Calculated properties

amorphous SiO2 surface with OH at an areal density of 4.1 nm⁻², C atom (in a molecule with no bond to the surface; bonded to 2 C and F; one of 2 alike) of intact adsorbed hexafluorobutadiene, coverage 0.69 per nm² by HSE06 ΔSCF on r2SCAN+rVV10 geometries (remark: not checked against measurements; one small patch, and a learned potential made the glass; the surface is metastable, as it has a lower form) -> core-level C 1s binding-energy shift (relative to C bonded to 2 C and F in gaseous C4F6) -0.77 eV